Calculated properties

Compound; Symmetry; Case; Theory; Remark; Result
Cu2ZnGeS2Te2; No. 42; Zn(Te)^0, calculated in a cell of 32 atoms; PBEsol; -; density of states within about 0.4 eV of the Fermi energy 0.190 states/eV per atom
MnO2; Fd-3m; neutral Mn vacancy, 24-atom cell, O-rich; LDA; "not the ground state; doubtful: it includes the strain energy of another functional's geometry"; E_f 1.68 eV
Ta5NbC6; No. 164; Mo(Nb), substitution level 1/4; PBEsol; -; density of states within about 0.4 eV of the Fermi energy 0.307 states/eV per atom
Zr2Ti3Ge4; P21/c; (100) surface, 13.0 Å film; SevenNet-0 (machine-learned potential); -; γ_surf 1.47 J/m²
Ru5Rh (010) surface; No. 8; thickness t = 8.1 Å; SOGGA; -; work function Φ 4.47 eV
Sc2Bi3SbTe9; P1; neutral Bi vacancy (site 3 of 3), 30-atom cell, from the pure elements; rVV10; -; E_f 2.13 eV
NbNi3; -; (0001) film, about 13 Å thick, with Ta for the outermost Nb; vdW-DF; -; work function Φ 4.69 eV
Ti3Fe4Ga; No. 123; -; PBEsol; -; "density of states within about 0.2 eV of the Fermi energy 0.614 states/eV per atom; VRH shear modulus G 102.0 GPa; E_VRH 263.3 GPa; C11 381.5 GPa; C12 125.5 GPa; C13 120.6 GPa"
GdInO3 (gadolinium indate); No. 62; -; v2-sregTM; -; maximum site-projected spin moment 6.795 μB
NbTi2SnS8; No. 5; Zr(Ti) (site 1 of 2), substitution level 1/8; HSE06+D3(BJ); -; density of states within about 0.4 eV of the Fermi energy 0.227 states/eV per atom
MgPt4Ni3Pd; No. 42; -; MACE-MPA-0 (machine-learned potential); -; volume per atom 14.2 Å3/atom
TiTaNbRu3; P4mm; -; HSE06; -; density of states within about 0.2 eV of the Fermi energy 0.568 states/eV per atom
Li7AuN2; No. 65; -; HSE06; -; "computed largest gap near EF 0.367 eV; computed HOMO-LUMO gap 0.367 eV"
InAl5As3Sb3; No. 156; Si(In), substitution level 1/4; r2SCAN; -; energy of substitution 1.62 eV
WPt12; Im-3; (001) surface, 7.4 Å film; BLYP; -; work function Φ 5.25 eV
Ag2CO3 (silver carbonate); No. 174; B(C) (site 1 of 3), substitution level 1/6; r²SCAN+D3(BJ)-ATM; doubtful: the moment doesn't fit the electron count, so bands are partly filled on this k-mesh; "total magnetization of the cell 0.778 μB; maximum site-projected spin moment 0.052 μB"
IrB (iridium monoboride); -; thin (11-20)-oriented layer, film thickness ~14 Å; vdW-DF2; -; work function Φ 5.69 eV
NbW3S6Se2; Imm2; As substituting for Se, 1 in 4; HSE06+D3(BJ); -; density of states within about 0.4 eV of the Fermi energy 0.282 states/eV per atom
PdNi2Au3Sn6 (10-10) surface; No. 164; thickness t = 7.1 Å; PET-OMat-S (machine-learned potential); -; γ_surf 0.66 J/m²
TlMnCl3 (thallium manganese chloride); No. 62; (010)-oriented surface, thickness t = 7.5 Å; optPBE-vdW; -; magnetization M 1.00 Bohr magnetons per atom
Au8Ag3In2; No. 65; H(i)^0, 26-atom supercell, elemental reference states; BEEF-vdW; doubtful: it includes the strain energy of another functional's geometry; E_f 1.00 eV
BaMn2As2O; No. 123; V(As)^0, 24-atom supercell, elemental reference states; HSE06; doubtful: it includes the strain energy of another functional's geometry; E_f 0.10 eV
Mn2SnF6 (11-20) surface; No. 162; thickness t = 8.3 Å; PBEsol; -; magnetization M 1.11 Bohr magnetons per atom
Nb4O5; P42/nmc; F substituting for O (site 1 of 2), 1 in 20; HSE06; -; density of states within about 0.4 eV of the Fermi energy 0.140 states/eV per atom